[r2SCAN-L] Nb₂WVS₈ (Pmm2, orthorhombic): density of states within about 0.4 eV of the Fermi level = 0.372 states/eV per atom, largest spin moment on one atom = 1.158 μB
[HSE06+D3(BJ)] ZrMo₃S₅Te₃ (P3m1, trigonal): density of states within about 0.4 eV of the Fermi level = 0.152 states/eV per atom, spin polarisation near the Fermi level = 28.92 %, largest spin moment on one atom = 0.402 μB